Computed values

| formula | space group | system | method | remark | result |
|---|---|---|---|---|---|
| silver nitrite (AgNO2) | Imm2 | p-type carriers | r2SCAN with spin–orbit coupling | The undoped crystal's own electrons and holes change the coefficient by 10 μV/K or more up to 10¹⁸ per cm³ at 900 K, and the second set's often at heavier doping and lower temperature too. Those values hang on the gap, and on giving electrons and holes the same relaxation time. r2SCAN usually makes a gap too narrow. HSE06 gives these bands a gap of 2.65 eV | Seebeck coefficient α for a doping density of 1e+18/cm³ at 300 K 646 μV/K; Seebeck coefficient α for a doping density of 1e+19/cm³ at 300 K 448 μV/K; Seebeck coefficient α for a doping density of 1e+20/cm³ at 300 K 256 μV/K; Seebeck coefficient α for a doping density of 1e+21/cm³ at 300 K 106 μV/K |
| Mg5CdS6 | C2/m | - | r²SCAN | - | main Raman peak position 223 cm^-1; Raman peak area percent (strongest line) 14; Raman efficiency dS/dΩ of the most intense line 28 ×10⁻⁹ per cm per sr; spectrally integrated Raman efficiency (all bands) 190 ×10⁻⁹ per cm per sr; orientationally averaged clamped-ion permittivity 5.28 |